Calculated properties

## Sc6MnAs2 (P-62m)
TASK results
density of states within about 0.2 eV of the Fermi level: 0.587 states/eV per atom

## Bi2Pt3Se2 (I213), tin incorporated on the platinum sublattice, 1 in 12
PET-OMat-S (machine-learned potential) results
substitution energy: 1.1 eV

## CuI2O6 (P21)
r2SCAN+rVV10 results
largest spin moment on one atom: 0.705 μB

## La2STe2 (Cmc21), selenium incorporated on the tellurium sublattice (10-fold site), 1 in 12
PET-OMat-S+D3(BJ) (machine-learned potential) results
substitution energy: -0.7 eV